Calculated properties

Within LAK ΔSCF on r²SCAN geometries, an O atom (of a hydroxyl; neighbours Ga at 2.00 Å (which has 5 O), In at 2.17 Å (6 O), In at 2.43 Å (5 O); H at 0.981 Å; 0.98 Å from the defect) at an O vacancy holding two H (charge +2; as one H on metal and a hydroxyl; the missing O was bonded to 3 Ga; nearest metals Ga at 1.9 Å, Ga at 2.2 Å, Ga at 2.3 Å, In at 3.5 Å and Ga at 3.7 Å) in amorphous ternary oxide containing indium and gallium in a mole ratio of 1 to 5 (remark: a learned potential made the glass; without the cell's charged background, about 0.2 eV higher per unit of positive charge) is found to have a core-level O 1s binding-energy shift (relative to its element's mean in the defect-free film) of 1.50 eV.
Within PBEsol ΔSCF on r²SCAN+rVV10 geometries, an O atom (in C5HF6O2; bonded to C, and to Hf of the surface) of reacted hexafluoroacetylacetone (enol) (split into C5HF6O2 (on Hf) and H (on O)) on hydroxylated monoclinic HfO2(-111), with 2.3 terminal OH, 2.3 bridging OH and 2.3 H2O per nm² (coverage 0.76 per nm²) (remark: not checked against measurements; other products may be lower) is found to have a core-level O 1s binding-energy shift (relative to O bonded to C in gaseous Hhfac) of -1.95 eV.
Within r²SCAN ΔSCF on r²SCAN+rVV10 geometries, an O atom (in C2H5O; bonded to C, and to Zr of the surface; accepting an H bond from O) of reacted EtOH (split into C2H5O (on Zr) and H (on O)) on bare monoclinic ZrO2(001) (coverage 0.93 per nm²) (remark: not checked against measurements; the surface is metastable, as it has a lower form; other products may be lower) is found to have a core-level O 1s binding-energy shift (relative to O bonded to H and C in gaseous EtOH) of -2.19 eV, an initial-state part of the O 1s shift (relative to O bonded to H and C in gaseous EtOH) of 0.61 eV and a final-state (screening) part of the O 1s shift (relative to O bonded to H and C in gaseous EtOH) of -2.80 eV.
An O atom (bonded to C and Hf; O-C 1.42 Å, O-Hf 1.94 Å) of intact adsorbed Hf(OtBu)4 on amorphous Al2O3 with 7.2 OH groups/nm² (coverage = 0.45/nm2) was studied in PBEsol ΔSCF on r²SCAN+rVV10 geometries (remark: not checked against measurements; one small patch, and a learned potential made the glass; the surface is metastable, as it has a lower form; partly dissociated, with a bond stretched by over 18%; a bond of the surface opens), where its core-level O 1s binding-energy shift (relative to O bonded to C and Hf in gaseous Hf(OtBu)4) equals -0.21 eV.